First-principles data

r²SCAN+rVV10 run on indium- and lanthanum-codoped wurtzite AlN, with 8.33% and 8.33% of cation sites occupied, respectively, zero stress, single Al40In4La4N48 SQS, homogeneous polarization switching via the nonpolar h-BN-like phase finished: average volume per cation in the transition-state structure = 22.10 Å³, c/a at the transition state = 1.307, calculated VBM–CBM gap (at the transition state) = 2.5 eV
r2SCAN run on InAlP2 in the P-4m2 structure with 6.25% substitution of Al by C (6.8×10²⁰ cm⁻³), ordered alloy, periodic array of neutral dopants, at the undoped r2SCAN lattice, a competing form, site symmetry -42m (remark: not checked against measurements) finished: energy relative to the preferred form with site symmetry m = 0.24 eV, average C nearest-neighbor distance = 2.039 angstrom, deviation of the carbon position from the ideal site = 0.00 angstrom, magnetic moment per impurity atom = 0.82 Bohr magnetons
r²SCAN+rVV10 run on ZnF2 surface with (110) orientation, top Zn atom (originally bonded to 5 F) carrying 2 OH (the surface has 2 F fewer), periodic surface cell, 1.65 nm² in area finished: Bader charge on Zn = 1.45 e, net Bader charge of all ligands = -1.23 e, outward shift of the Zn atom = 0.07 angstrom, smallest bond length linking the zinc atom to the surface = 1.98 angstrom, CN of Zn to the surface (remaining bonds, excluding ligands) = 3
harmonic transition-state theory on rev-vdW-DF2 run on elementary step Al(CH3)2Cl* → Al(CH3)2* + Cl* on NiAl(110) (Al/Ni termination, PF3 precoverage 3.2 nm⁻²), slab area 0.94 × 10⁻¹⁴ cm² per cell (remark: this method missed its lab check on clean surfaces' barriers; it may split as it lands; no saddle was found on the path; may be too fast, as any rise to the separated fragments isn't counted) finished: log10(k1/s⁻¹), forward step, T = 200 °C = 11.8, log10(k1/s⁻¹), forward step, T = 300 °C = 12.1, log10(k1/s⁻¹), forward step, T = 400 °C = 12.3
r²SCAN ΔSCF on r²SCAN+rVV10 geometries run on hydroxylated wurtzite ZnO(0001), with 5.6 bridging OH per nm², C atom (bonded to 3 H and N; one of 2 alike) of intact adsorbed HNMe2, coverage 0.92 per nm² (remark: the slab has an unscreened polarization field; the slab's own field lowers the top's lines by roughly 0.2 eV against the substrate's; a bond of the surface opens) finished: C 1s binding energy (referenced to the vacuum level of the adsorbate-free surface, calibrated to one measured line) = 289.77 eV
r²SCAN on HSE06 geometries run on beta-Ga2O3 (C2/m), Os on Ga's site, charge +2, spin 3/2, on the Ga site with 6 O at a mean 2.00 Å, about Cs symmetry, nucleus: Ga with 6 O at 1.90 to 2.19 Å, 3.14 Å from the atom with the most spin, mean of 2 alike finished: spin density integrated over the atom's Voronoi cell = 0.011 electrons
HSE06//r²SCAN+rVV10 run on 4H-SiC(000-1) terminated by one H per top-layer C atom, after adsorption of 1.0 O nm⁻², periodic surface cell, 0.98 nm² in area (remark: a rebuilt layer, which a real surface needn't reach; on the hexagonally stacked one of this polytype's two terraces; r2SCAN+rVV10 missed its lab check on level shifts) finished: E_vac(modified) − E_vac(unmodified), each relative to the potential deep in the slab = 0.42 eV
HSE06 run on InAlP2 (P-4m2), Ca_Al (remark: a lower state may be missing; a further charge may be stable; not checked against measurements) finished: most positive thermodynamically stable charge state = 0.00 e, minimum stable charge state = -1 e